Relaxed structures from a DFT study of the In vacancy at the In core of the Lomer edge dislocation in InP (F-43m)

They can include metastable forms and reference structures, such as a clean host or a free molecule. Learned potentials proposed many of the starting structures, and made any amorphous part.

The defect in the dipole's cell (In279P280, charge -3), relaxed in r2SCAN:
559
Lattice="20.6708 -20.9767 -2.0937 20.6722 20.9767 2.0832 0 0 16.707" pbc="T T T"
In 9.53 -1.336 -0.109
In 20.708 -18.764 -0.008
P 22.864 -17.261 -0.007
P 18.742 -17.196 -0.005
In 21.269 -12.772 -0.009
In 25.399 -12.819 -0.013
In 17.207 -12.649 -0.006
In 13.128 -12.45 -0.004
P 27.552 -11.363 -0.009
P 23.353 -11.264 -0.008
P 19.282 -11.202 -0.007
P 11.021 -11.096 -0.004
P 15.23 -11.099 -0.002
In 8.938 -6.914 0.005
In 13.063 -6.901 -0.015
In 17.179 -6.829 -0.005
In 21.197 -6.737 -0.006
In 25.362 -6.736 -0.007
In 29.592 -6.665 -0.009
In 33.797 -6.661 -0.008
P 10.998 -5.517 -0.023
P 6.942 -5.412 -0.022
P 15.096 -5.433 0.003
P 19.115 -5.224 -0.006
P 23.233 -5.224 -0.007
P 27.417 -5.178 -0.007
P 35.969 -5.175 -0.011
P 31.693 -5.079 -0.009
In 5.724 -0.853 -0.02
In 1.579 -0.764 -0.004
In 16.287 -0.839 0.002
In 20.461 -0.759 -0.003
In 24.682 -0.731 -0.005
In 28.948 -0.652 -0.008
In 34.441 -0.652 -0.008
In 38.707 -0.731 -0.012
In 12.269 -1.128 0.053
P 20.234 -20.205 2.082
In 23.126 -15.789 2.081
In 19.013 -15.736 2.084
P 25.281 -14.319 2.081
P 21.118 -14.242 2.083
P 17.116 -14.08 2.084
In 19.292 -9.754 2.082
In 23.368 -9.761 2.082
In 27.55 -9.813 2.08
In 11.019 -9.691 2.085
In 15.206 -9.687 2.082
P 8.919 -8.327 2.089
P 13.112 -8.311 2.078
P 17.264 -8.251 2.085
P 25.453 -8.259 2.081
P 21.311 -8.22 2.082
P 29.615 -8.223 2.08
In 11.002 -4.122 2.076
In 7.054 -4.027 2.086
In 14.956 -4 2.087
In 18.886 -3.758 2.084
In 23.011 -3.735 2.082
In 27.268 -3.659 2.082
In 36.119 -3.657 2.078
In 31.695 -3.518 2.08
P 9.053 -2.578 2.08
P 12.949 -2.564 2.071
P 5.25 -2.282 2.082
P 16.775 -2.274 2.085
P 20.87 -2.216 2.083
P 25.039 -2.205 2.083
P 38.343 -2.204 2.077
P 29.36 -2.11 2.08
P 34.025 -2.109 2.08
In 8.493 1.975 2.064
In 13.523 2.018 2.09
In 4.215 2.173 2.083
In 17.82 2.187 2.084
In 22.006 2.218 2.084
In 26.084 2.258 2.082
In 37.303 2.256 2.078
In 29.915 2.752 2.083
In 33.47 2.75 2.078
P 11.02 3.202 2.083
P 6.461 3.602 2.085
P 15.578 3.613 2.085
P 19.847 3.718 2.084
P 23.971 3.782 2.083
P 27.807 4.07 2.083
P 35.578 4.068 2.078
P 31.693 4.468 2.081
In 8.945 7.995 2.082
In 13.102 8.008 2.086
In 17.317 8.171 2.083
In 21.448 8.214 2.082
In 25.506 8.331 2.083
In 29.583 8.528 2.081
P 11.02 9.596 2.085
P 15.165 9.624 2.086
P 19.363 9.719 2.082
P 23.433 9.779 2.079
P 27.483 9.878 2.082
In 21.522 14.246 2.08
In 25.54 14.165 2.069
In 17.359 14.251 2.083
P 19.484 15.759 2.08
P 23.595 15.758 2.074
In 20.708 -18.764 4.172
P 22.864 -17.261 4.17
P 18.742 -17.197 4.172
In 21.268 -12.772 4.174
In 25.399 -12.819 4.174
In 17.203 -12.644 4.172
In 13.13 -12.451 4.174
P 27.552 -11.363 4.169
P 23.352 -11.263 4.172
P 19.281 -11.201 4.172
P 11.022 -11.096 4.174
P 15.226 -11.091 4.173
In 8.944 -6.914 4.175
In 13.078 -6.911 4.173
In 17.176 -6.823 4.172
In 21.198 -6.738 4.17
In 25.363 -6.736 4.17
In 29.591 -6.665 4.168
In 33.794 -6.663 4.169
P 11.012 -5.526 4.174
P 6.921 -5.443 4.175
P 15.097 -5.426 4.173
P 19.118 -5.225 4.171
P 23.234 -5.224 4.17
P 27.417 -5.178 4.17
P 35.964 -5.176 4.167
P 31.691 -5.079 4.169
In 9.631 -1.229 4.174
In 12.371 -1.233 4.173
In 5.718 -0.86 4.175
In 1.572 -0.765 4.176
In 16.3 -0.836 4.173
In 20.465 -0.761 4.171
In 24.683 -0.731 4.171
In 28.948 -0.652 4.169
In 34.439 -0.652 4.169
In 38.703 -0.732 4.166
P 7.922 0.616 4.174
P 14.09 0.615 4.173
P 3.755 0.736 4.176
P 18.278 0.74 4.172
P 22.475 0.771 4.172
P 26.683 0.843 4.17
P 36.701 0.843 4.167
P 30.575 1.373 4.171
P 32.809 1.371 4.166
In 11.019 4.791 4.174
In 6.655 5.089 4.175
In 15.384 5.107 4.173
In 19.587 5.194 4.173
In 23.7 5.244 4.171
In 27.695 5.504 4.172
In 35.69 5.501 4.166
In 31.692 5.821 4.169
P 8.92 6.433 4.174
P 13.12 6.44 4.173
P 17.433 6.664 4.173
P 21.595 6.738 4.171
P 25.596 6.897 4.172
P 29.588 7.135 4.17
P 33.798 7.134 4.168
In 11.021 11.161 4.174
In 15.168 11.176 4.173
In 19.347 11.224 4.171
In 23.422 11.23 4.167
In 27.492 11.285 4.17
P 17.262 12.726 4.171
P 25.445 12.731 4.159
P 13.097 12.756 4.174
P 21.401 12.76 4.169
In 19.703 17.244 4.171
In 23.82 17.213 4.169
P 21.837 18.759 4.17
P 20.237 -20.207 6.26
In 23.134 -15.797 6.265
In 19.016 -15.738 6.261
P 25.291 -14.33 6.262
P 21.125 -14.247 6.262
P 17.119 -14.082 6.258
In 19.291 -9.752 6.26
In 23.367 -9.758 6.259
In 27.551 -9.812 6.258
In 11.018 -9.69 6.263
In 15.206 -9.686 6.263
P 8.919 -8.327 6.26
P 13.112 -8.311 6.268
P 25.453 -8.258 6.259
P 17.264 -8.25 6.26
P 21.31 -8.218 6.26
P 29.616 -8.223 6.257
In 11.002 -4.123 6.271
In 7.054 -4.027 6.264
In 14.956 -4 6.259
In 18.886 -3.758 6.259
In 23.011 -3.735 6.258
In 27.268 -3.659 6.258
In 36.119 -3.657 6.256
In 31.695 -3.518 6.257
P 9.053 -2.578 6.267
P 12.949 -2.564 6.276
P 5.25 -2.282 6.269
P 16.775 -2.274 6.26
P 20.87 -2.216 6.26
P 25.039 -2.205 6.26
P 38.343 -2.204 6.255
P 29.36 -2.11 6.257
P 34.025 -2.109 6.257
In 8.493 1.975 6.284
In 13.523 2.018 6.257
In 4.215 2.174 6.269
In 17.82 2.187 6.259
In 22.006 2.218 6.26
In 26.084 2.258 6.259
In 37.302 2.256 6.256
In 29.915 2.752 6.26
In 33.47 2.75 6.255
P 11.02 3.202 6.265
P 6.461 3.602 6.265
P 15.578 3.613 6.261
P 19.848 3.718 6.262
P 23.971 3.782 6.259
P 27.807 4.07 6.26
P 35.578 4.068 6.255
P 31.693 4.468 6.257
In 8.944 7.995 6.266
In 13.101 8.008 6.261
In 17.317 8.171 6.263
In 21.448 8.216 6.26
In 25.505 8.331 6.26
In 29.583 8.53 6.258
P 11.02 9.596 6.262
P 15.164 9.624 6.262
P 19.363 9.72 6.261
P 23.434 9.783 6.261
P 27.481 9.879 6.259
In 25.518 14.14 6.259
In 17.352 14.247 6.261
In 21.51 14.239 6.26
P 23.584 15.748 6.259
P 19.476 15.755 6.261
P 18.748 -17.2 8.35
In 21.269 -12.77 8.348
In 25.399 -12.817 8.347
In 17.207 -12.648 8.347
P 27.554 -11.363 8.346
P 23.353 -11.262 8.347
P 19.282 -11.201 8.348
P 15.23 -11.099 8.347
In 8.938 -6.914 8.344
In 17.179 -6.829 8.349
In 21.197 -6.737 8.348
In 25.362 -6.735 8.347
In 29.593 -6.664 8.346
In 33.797 -6.661 8.346
P 15.097 -5.433 8.342
P 19.115 -5.223 8.349
P 23.233 -5.223 8.347
P 27.418 -5.178 8.347
P 35.969 -5.175 8.345
P 31.693 -5.079 8.346
In 12.269 -1.128 8.294
In 16.287 -0.839 8.343
In 20.461 -0.759 8.346
In 24.681 -0.731 8.348
In 28.948 -0.653 8.346
In 34.441 -0.652 8.346
In 38.707 -0.731 8.343
P 14.085 0.621 8.348
P 18.269 0.736 8.348
P 22.472 0.771 8.348
P 26.682 0.843 8.347
P 36.703 0.843 8.345
P 30.576 1.372 8.348
P 32.81 1.371 8.343
In 19.588 5.196 8.349
In 23.7 5.244 8.348
In 27.696 5.504 8.348
In 35.692 5.501 8.344
In 31.693 5.821 8.345
P 13.125 6.445 8.348
P 21.596 6.739 8.349
P 25.596 6.896 8.349
P 29.589 7.135 8.346
P 33.799 7.133 8.345
In 27.492 11.285 8.347
In 19.703 17.244 8.35
In 23.82 17.213 8.35
P 21.837 18.759 8.349
In 20.717 -18.766 8.35
P 22.876 -17.274 8.352
In 13.128 -12.45 8.351
P 11.021 -11.095 8.352
In 13.063 -6.901 8.361
P 10.998 -5.517 8.37
P 6.942 -5.412 8.373
In 5.724 -0.853 8.37
In 1.579 -0.764 8.357
P 7.922 0.611 8.372
P 3.754 0.737 8.356
In 11.028 4.793 8.359
In 6.665 5.069 8.369
In 15.381 5.102 8.354
P 8.923 6.429 8.353
P 17.431 6.66 8.353
In 11.022 11.161 8.351
In 15.168 11.176 8.351
In 19.348 11.226 8.35
In 23.422 11.23 8.353
P 17.262 12.726 8.351
P 25.445 12.732 8.359
P 13.097 12.756 8.351
P 21.402 12.761 8.352
In 9.53 -1.336 8.457
P 12.894 -2.633 10.323
P 20.288 -20.222 10.435
In 23.132 -15.793 10.435
In 19.016 -15.737 10.436
P 25.286 -14.323 10.434
P 21.122 -14.245 10.436
P 17.119 -14.082 10.435
In 19.293 -9.753 10.436
In 23.368 -9.759 10.436
In 27.551 -9.812 10.434
In 11.011 -9.688 10.441
In 15.213 -9.695 10.436
P 8.917 -8.319 10.439
P 13.118 -8.326 10.436
P 17.265 -8.251 10.438
P 25.454 -8.258 10.435
P 21.311 -8.218 10.436
P 29.617 -8.223 10.434
In 14.961 -4.025 10.432
In 7.194 -3.928 10.429
In 18.877 -3.757 10.437
In 23.006 -3.735 10.435
In 27.267 -3.658 10.435
In 36.13 -3.654 10.434
In 31.698 -3.517 10.434
P 16.756 -2.273 10.438
P 20.862 -2.216 10.435
P 25.035 -2.205 10.436
P 38.359 -2.203 10.433
P 29.359 -2.11 10.434
P 34.032 -2.109 10.435
In 13.478 2.036 10.411
In 17.813 2.194 10.426
In 22.004 2.218 10.436
In 26.083 2.258 10.435
In 37.307 2.255 10.432
In 29.917 2.751 10.437
In 33.472 2.751 10.431
P 11.026 3.207 10.436
P 15.563 3.6 10.444
P 19.845 3.718 10.437
P 23.97 3.781 10.436
P 27.808 4.068 10.437
P 35.582 4.067 10.432
P 31.694 4.468 10.434
In 8.947 7.991 10.444
In 13.103 8.01 10.438
In 17.318 8.172 10.439
In 21.448 8.214 10.438
In 25.506 8.332 10.438
In 29.583 8.528 10.434
P 11.021 9.596 10.439
P 15.166 9.625 10.439
P 19.364 9.72 10.439
P 23.434 9.78 10.442
P 27.483 9.878 10.435
In 21.523 14.247 10.441
In 25.541 14.166 10.449
In 17.359 14.251 10.44
P 19.484 15.759 10.441
P 23.596 15.758 10.445
In 10.854 -4.104 10.473
P 5.3 -2.269 10.466
In 4.233 2.163 10.459
P 6.48 3.573 10.453
In 8.47 1.873 10.572
P 9.103 -2.384 10.713
In 20.717 -18.766 12.52
P 22.876 -17.273 12.517
P 18.748 -17.201 12.523
In 21.27 -12.771 12.524
In 25.4 -12.817 12.522
In 17.207 -12.649 12.524
In 13.129 -12.45 12.527
P 27.554 -11.364 12.521
P 23.353 -11.262 12.524
P 19.282 -11.202 12.524
P 11.021 -11.097 12.527
P 15.23 -11.098 12.526
In 8.917 -6.903 12.528
In 13.077 -6.924 12.527
In 17.18 -6.826 12.526
In 21.197 -6.737 12.524
In 25.362 -6.735 12.523
In 29.593 -6.664 12.522
In 33.799 -6.661 12.522
P 11.013 -5.553 12.527
P 6.948 -5.372 12.529
P 15.093 -5.431 12.526
P 19.115 -5.221 12.525
P 23.232 -5.223 12.524
P 27.418 -5.178 12.524
P 35.972 -5.175 12.521
P 31.694 -5.079 12.522
In 12.786 -1.541 12.527
In 1.661 -0.757 12.53
In 6.001 -0.823 12.529
In 16.322 -0.823 12.526
In 20.463 -0.763 12.525
In 24.68 -0.731 12.525
In 28.948 -0.653 12.522
In 34.451 -0.651 12.522
In 38.735 -0.729 12.519
P 8.414 0.249 12.528
P 14.022 0.629 12.527
P 3.897 0.677 12.529
P 18.276 0.758 12.525
P 22.469 0.772 12.525
P 26.681 0.843 12.524
P 36.722 0.838 12.521
P 30.579 1.371 12.525
P 32.814 1.371 12.519
In 11.043 4.789 12.527
In 6.656 5.075 12.528
In 15.382 5.106 12.527
In 19.587 5.194 12.527
In 23.701 5.244 12.525
In 27.696 5.503 12.525
In 35.692 5.501 12.52
In 31.694 5.821 12.522
P 8.926 6.423 12.528
P 13.128 6.45 12.527
P 17.433 6.661 12.527
P 21.595 6.736 12.525
P 25.597 6.896 12.526
P 29.589 7.134 12.523
P 33.8 7.133 12.522
In 11.024 11.161 12.528
In 15.17 11.177 12.528
In 19.352 11.227 12.527
In 23.428 11.236 12.529
In 27.495 11.288 12.523
P 17.265 12.726 12.527
P 25.45 12.736 12.534
P 13.099 12.757 12.528
P 21.405 12.763 12.528
In 23.872 17.233 12.531
In 19.727 17.252 12.529
P 21.868 18.761 12.531
P 9.102 -2.385 14.342
In 8.47 1.872 14.484
P 20.237 -20.207 14.611
In 23.134 -15.797 14.605
In 19.017 -15.739 14.612
P 25.291 -14.33 14.606
P 21.125 -14.248 14.611
P 17.12 -14.083 14.612
In 19.293 -9.753 14.612
In 23.368 -9.759 14.612
In 27.551 -9.812 14.609
In 11.011 -9.688 14.614
In 15.212 -9.695 14.616
P 8.917 -8.319 14.617
P 13.117 -8.326 14.617
P 17.265 -8.251 14.613
P 25.454 -8.258 14.611
P 21.311 -8.218 14.612
P 29.616 -8.222 14.61
In 10.854 -4.104 14.581
In 14.96 -4.025 14.621
In 7.194 -3.929 14.629
In 18.877 -3.757 14.614
In 23.006 -3.735 14.612
In 27.267 -3.658 14.612
In 36.129 -3.654 14.608
In 31.698 -3.517 14.61
P 5.299 -2.269 14.591
P 16.756 -2.273 14.614
P 20.861 -2.216 14.615
P 25.035 -2.204 14.613
P 38.359 -2.203 14.606
P 29.359 -2.11 14.61
P 34.032 -2.109 14.61
In 13.477 2.036 14.642
In 4.233 2.163 14.6
In 17.813 2.193 14.624
In 22.004 2.218 14.616
In 26.084 2.258 14.613
In 37.307 2.255 14.608
In 29.917 2.751 14.613
In 33.472 2.75 14.608
P 11.025 3.207 14.619
P 6.479 3.573 14.604
P 15.563 3.599 14.608
P 19.845 3.717 14.615
P 23.97 3.781 14.613
P 27.808 4.068 14.613
P 35.582 4.067 14.608
P 31.695 4.468 14.611
In 8.947 7.991 14.612
In 13.103 8.01 14.617
In 17.318 8.172 14.615
In 21.449 8.214 14.613
In 25.508 8.333 14.614
In 29.582 8.528 14.611
P 11.021 9.596 14.616
P 15.166 9.625 14.617
P 19.365 9.72 14.614
P 23.434 9.779 14.614
P 27.484 9.88 14.612
In 25.566 14.186 14.613
In 17.363 14.252 14.615
In 21.531 14.251 14.614
P 19.489 15.759 14.614
P 23.604 15.759 14.613
P 12.894 -2.633 14.731
P 7.921 0.611 16.684
P 14.085 0.621 16.705
P 3.754 0.737 16.703
P 18.268 0.736 16.703
P 22.472 0.771 16.703
P 26.682 0.843 16.7
P 36.703 0.843 16.697
P 30.576 1.372 16.702
P 32.81 1.371 16.697
In 11.028 4.793 16.695
In 6.665 5.069 16.688
In 15.381 5.101 16.699
In 19.587 5.195 16.704
In 23.701 5.244 16.701
In 27.696 5.503 16.701
In 35.692 5.5 16.696
In 31.694 5.821 16.699
P 8.923 6.428 16.702
P 13.125 6.445 16.705
P 17.431 6.659 16.701
P 21.595 6.737 16.701
P 25.597 6.896 16.701
P 29.589 7.134 16.7
P 33.8 7.133 16.698
In 11.023 11.162 16.704
In 15.17 11.177 16.705
In 19.352 11.227 16.701
In 23.427 11.235 16.699
In 27.495 11.288 16.701
P 17.265 12.726 16.702
P 25.45 12.736 16.691
P 13.098 12.756 16.704
P 21.405 12.763 16.7
In 23.872 17.233 16.695
In 19.727 17.252 16.7
P 21.868 18.761 16.695
